r2SCAN+rVV10 run on Mg₃MnO₄ (space group C2/m) finished: largest on-site spin moment = 4.157 μ_B